PBEsol gives Pb substituting for Al (site 1 of 2) in In2AlN2As (Pm) (1 in 4) a density of states within about 0.4 eV of the Fermi energy of 0.121 states/eV per atom.